First-principles data

## β-ZrF₄ (100) facet, ligand transfer F* + CH3COCl → Cl* + CH3COF, which hands Cl to a top Zr atom (originally bonded to 6 F), in-plane supercell area: 1.54 nm2
RPBE//r²SCAN+rVV10 results
remark: r2SCAN+rVV10 missed its lab check on barriers; a higher saddle may lie on the way; a lower path may exist
activation barrier (from the adsorbed state): 0.74 eV
transition-state energy (relative to the separated reactants): 0.76 eV
reverse barrier (from the adsorbed products): 0.03 eV
overall barrier (largest rise from any state to a later one, desorption included): 0.76 eV

## Cl/4H-SiC(112̄0) at 11.2 Cl per nm², starting from the bare surface, in-plane supercell area: 1.07 nm2
HSE06//r²SCAN+rVV10 results
remark: a rebuilt layer, which a real surface needn't reach; r2SCAN+rVV10 missed its lab check on level shifts
highest occupied level of the slab's upper half (relative to vacuum): -5.86 eV
lowest unoccupied level of the slab's upper half (relative to vacuum): -4.24 eV

## a-In–Ga–Zn–O with cation ratio In:Ga:Zn = 3:2:1, O atom (bonded to 3 In and 1 Zn; 3.96 Å from the defect) at interstitial H (charge +1; as a hydroxyl; nearest metals Ga at 2.3 Å, Zn at 2.5 Å, Ga at 2.7 Å, In at 2.7 Å and Ga at 3.0 Å)
LAK on r²SCAN geometries results
remark: such values missed their lab check; a learned potential made the glass
quadrupole coupling C_Q of ¹⁷O: -2.24 MHz

## aluminum arsenide (AlAs) (space group F4̄3m, #216), As recoil, struck atom coordinated to 4 Al, 144 atoms per cell, 0 K, momentum transfer along [-0.08 -1 -0.75], 33° off the direction to a bonded atom, As lying 4.0 Å downrange at a lateral offset of 0.6 Å
r²SCAN molecular dynamics results
remark: not checked against measurements; from the kinematics of one head-on collision with a free atom
minimum Xe ion energy to give the threshold recoil (for any lasting damage): 48.4 eV
minimum electron energy to give the threshold recoil (for any lasting damage): 840 keV

## bare TiO₂ rutile (110) surface, surface Ti atom (bonded to 5 O, and to N of the adsorbate; 1.0 Å below the adsorbate-free surface's top heavy atom) beside the adsorbed product of the step NH3 → NH2* + H* (NH3 dissociates at a bond to H), adsorbed at a surface density of 0.87 × 10¹⁴ per cm²
r²SCAN on r²SCAN+rVV10 geometries results
remark: the product may have lower forms
Bader charge of Ti (ground state): 2.29 e

## clean Ir(111), ordered monolayer of the alcohol C18H38O (R-OH → RO* + ½ H2, R = octadecyl), areal density 4.49 nm⁻², 2-molecule supercell
rev-vdW-DF2 results
remark: this kind of calculation missed its lab check
monolayer thickness (from the uncoated surface's top atom to the molecules', not counting H): 19.5 Å

## (101) surface of α-cristobalite SiO₂ with 4.9 Q³ silanols per nm², reaction O-AlBr2* + NH3 → O-AlBr(NH2)* + HBr (co-reactant's ligand exchange; following O-H* + AlBr3 → O-AlBr2* + HBr; the grafted Al is bonded to one O and one OH of the surface), computational cell spanning 1.63 nm^2
HSE06-D3(BJ)//r²SCAN+rVV10 with a CCSD(T) cluster correction results
remark: not checked against measurements; includes a rearrangement of the surface
adsorption energy before reaction (negative if bound): -1.18 eV

## gas-phase reaction Zr(N(CH3)2)4 + Si(NH2)4 → Zr(N(CH3)2)3(NH2) + Si(NH2)3(N(CH3)2), second reactant: a molecular model of an amino group; surface modeled: silicon nitride
r²SCAN-D4//ωB97X-D3(BJ) results
remark: not checked against measurements
reaction enthalpy at 298 K: 10.8 kJ/mol

## a-InZnO (In:Zn = 2:1), O atom (neighbours Zn at 2.01 Å (which has 4 O), In at 2.11 Å (5 O), In at 2.11 Å (6 O); 2.48 Å from the defect) at an O vacancy with one H 3.8 Å away (charge -1; as H on metal; the missing O was bonded to 3 In and 1 Zn; the metals nearest to the vacant site are Zn at 1.8 Å, In at 1.8 Å, In at 2.2 Å, Zn at 2.9 Å and In at 3.2 Å)
DFT-r2SCAN results
remark: not checked against measurements; a learned potential made the glass; it may ionize in a larger cell; metals trap two of the electrons, and in HSE06 such forms are almost never as stable as charge +1; without the cell's charged background, about 0.2 eV higher per unit of positive charge; with the core hole its sign may differ
initial-state O 1s binding-energy shift (relative to its element's mean in the defect-free film): -0.70 eV
initial-state O 1s binding-energy shift (relative to the same atom without the defect): -0.73 eV

## polar orthorhombic ZrO₂ (space group 29) with cation-site Nd at 6.25% and compensating O vacancies on 1.56% of the O sublattice, (111) film, +2% biaxial strain, Zr₃₀Nd₂O₆₃ SQS cell, single domain, axis 1 = long axis, axis 3 ∥ P (fluorite reference)
DFT-r2SCAN results
remark: not checked against measurements
piezoelectric constant e33: -1.84 C/m²
piezoelectric constant e31: -3.26 C/m²
piezoelectric constant e32: -2.61 C/m²
piezoelectric constant e15: -0.49 C/m²
piezoelectric constant e24: 0.71 C/m²

## Si2H6 adsorbed on Ru(0001) precovered with 11.8 F per nm², 1.02 nm² cell
rev-vdW-DF2 results
remark: it may split as it lands
net Bader charge on the adsorbate: 0.62 e
work function change on adsorption: -0.48 eV
highest harmonic wavenumber of the adsorbate: 2241 cm-1

## β-silicon nitride (space group P6₃/m, #176), substitutional Ag impurity at the Si site (Ag(Si)), charge 0, spin 3/2, about Cs symmetry, nucleus: Si with 4 N at 1.67 to 1.75 Å, 3.61 Å from the atom with the most spin, mean of 2 alike
DFT-HSE06 results
remark: the isotropic part lacks core polarization
principal ²⁹Si hyperfine value (smallest in size): 3.51 MHz
principal ²⁹Si hyperfine value (middle in size): 3.60 MHz
principal ²⁹Si hyperfine value (largest in size): 4.23 MHz

## dangling bond on an O atom bonded to two Al, near the interface between amorphous Al₂O₃ and 1L MoS₂, within non-crystalline Al₂O₃, 1.2 Å from interface no. 1
HSE06+D3(BJ) results
remark: one site in one model; the defect moves or rebonds away from this site; includes a wider rearrangement of the stack; not converged with the cell's size; its depth differs with its charge; this method missed its lab check; includes rebonding
mass-weighted displacement ΔQ between the charge states (+1/-1): 9.5 amu^½ Å

## non-crystalline Al₂O₃ layer over a non-crystalline InGaZn₄O₇ underlayer, O atom (bonded to 3 Al at 1.77 to 1.92 Å; 5.0 Å into the amorphous Al2O3 from the interface) in a stack
PBEsol ΔSCF on HSE06 geometries results
remark: atoms' shifts narrowly missed their lab check; one small model of the interface
core-level O 1s binding-energy shift (relative to the mean line inside the amorphous Al2O3): -0.34 eV
initial-state part of the O 1s shift (relative to the mean line inside the amorphous Al2O3): -0.37 eV
final-state (screening) part of the O 1s shift (relative to the mean line inside the amorphous Al2O3): 0.03 eV

## GaSb (space group F-43m), in shear on (111) along [11-2], other stresses relaxed
DFT-PBEsol results
remark: not checked against measurements
engineering shear strain at the peak stress: 24.5 %

## InAs (F-43m) with Mn on 3.12% of the In sites (5.6×10²⁰ cm⁻³), periodic array of neutral dopants, at the undoped r2SCAN+rVV10 lattice, no spin-orbit coupling
LAK on r²SCAN geometries results
remark: not checked against measurements
Fermi level below the valence band edge: 0.106 eV
Fermi level below the conduction band edge: 0.717 eV

## amorphous GeSe, reaction Ge-Se + HCl → Ge-Cl + H-Se of one molecule with one Ge-Se bond, lowest found in a search over such bonds
r²SCAN+rVV10 results
remark: this method missed its lab check on reaction energies; a learned potential made the glass
reaction energy (from the free gas and the empty glass, negative if favourable): -0.15 eV

## a-InZnO (In:Zn = 1:5), O atom (bonded to 1 In and 3 Zn; 2.96 Å from the defect) at an O vacancy holding one H (charge -1; as H on metal; the missing O was bonded to 1 In and 3 Zn; nearest metals Zn at 1.9 Å, Zn at 2.0 Å, Zn at 2.1 Å, In at 2.6 Å and Zn at 3.1 Å)
LAK on r²SCAN geometries results
remark: such values missed their lab check; a learned potential made the glass; metals trap two of the electrons, and in HSE06 such forms are almost never as stable as charge +1
quadrupole coupling C_Q of ¹⁷O: 2.50 MHz

## clean surface of InGaZnO₄ in the amorphous phase, N atom (bonded to 2 C and Zr, and to Zn of the surface) of intact adsorbed ZrCp(NMe2)3, adsorbed at a surface density of 0.86 × 10¹⁴ per cm²
r²SCAN ΔSCF on r²SCAN+rVV10 geometries results
remark: not checked against measurements; one small patch, and a learned potential made the glass; at best metastable, as a reacted form is lower
core-level N 1s binding-energy shift (relative to N bonded to 2 C and Zr in gaseous ZrCp(NMe2)3, a mean over 3 such atoms): 1.43 eV
initial-state part of the N 1s shift (relative to N bonded to 2 C and Zr in gaseous ZrCp(NMe2)3, a mean over 3 such atoms): 2.50 eV
final-state (screening) part of the N 1s shift (relative to N bonded to 2 C and Zr in gaseous ZrCp(NMe2)3, a mean over 3 such atoms): -1.07 eV

## substitutional Pd at a top-layer Si site of Ni/Si-terminated NiSi(010), lattice parameters b < a < c
RPBE on rescaled rev-vdW-DF2 geometries results
remark: the same calculation in rev-vdW-DF2 missed its lab check on pure metals
substitution energy (Pd taken from solid Pd, Si returned to solid Si): 0.23 eV
segregation energy (from the like site 5.0 Å deep, negative if this site is favored): -1.13 eV

## magnesium oxide (MgO) (space group Fm3̄m, #225), Ga-Ga pair (Ga(Mg)–Ga(Mg)), charge +1, spin 1/2, about C2v symmetry, nucleus: Mg with 6 O at 2.05 to 2.13 Å, 4.32 Å from the atom with the most spin, mean of 2 alike
r²SCAN on HSE06 geometries results
remark: this charge is never the stable one; the isotropic part lacks core polarization
isotropic ²⁵Mg hyperfine coupling a: -6.95 MHz
axial ²⁵Mg hyperfine coupling b (A∥ = a + 2b): -0.30 MHz

## *CH₃Cl → *CH₃ + *Cl on NiAl(100) (Al-terminated)
optB88-vdW//rev-vdW-DF2 results
remark: not checked against measurements
reaction energy (each species adsorbed separately): -2.73 eV

## Si(111):Cl with a single Cl on every topmost Si atom, Si atom (in SiH3; bonded to 3 H, and to Cl of the surface) of reacted Si2H6 (split into SiH3 (on Si) and ClH3Si (with Cl from the slab, with no bond to the surface)), adsorbed at a surface density of 0.87 × 10¹⁴ per cm²
PBEsol ΔSCF on r²SCAN+rVV10 geometries results
remark: not checked against measurements; other products may be lower
core-level Si 2p3/2 binding-energy shift (relative to Si bonded to 3 H and Si in gaseous Si2H6): 0.30 eV

## exit-channel complex of the gas-phase IrH₂F₄ + AlH₃ → IrH₃F₃ + AlH₂F ligand exchange, multiplicity: doublet
PBE0-D3(BJ)//ωB97X-D3(BJ) results
remark: not checked against measurements; a species has a lower, rearranged form; strong spin-orbit coupling is left out
enthalpy at 298 K relative to the separated reactants: -502.0 kJ/mol